DFT results

Compound, Space group, Functional, Formation energy from the elements [eV/atom]
orthorhombic CdCl₄Na₂, #55, r2SCAN, -1.79
HfZr2Se4S2, P-3m1, r2SCAN+rVV10, -1.64